| crystal | symmetry | functional | remark | hole mass (harmonic mean over directions) [m_e] |
|---|---|---|---|---|
| At2 Pb1 | P63mc, No. 186 | SCAN | - | 0.517 |
| NbCoCuIn intermetallic | F-43m, No. 216 | HSE06 | doubtful | 0.952 |